DFT results

monoclinic HfO2 (P21/c), Sn on Hf's site next to W on Hf's site, in its lowest form at each charge; DFT-HSE06 (remark: the supercell may bias an open shell's anisotropy; not checked against measurements); slope of the defect formation energy versus biaxial strain in the (001) plane (tensile positive) for charge state 0 71 meV/%; formation energy change per unit tensile strain under [100] uniaxial stress, defect charge 0 9 meV/%
rutile SnO₂, Sn-site vanadium, minimum-energy configuration at every charge state; DFT-r2SCAN (remark: the supercell may bias an open shell's anisotropy; not checked against measurements); slope of the defect formation energy versus biaxial strain in the (001) plane (tensile positive) for charge state 0 102 meV/%; formation energy change per unit tensile strain under [100] uniaxial stress, defect charge 0 20 meV/%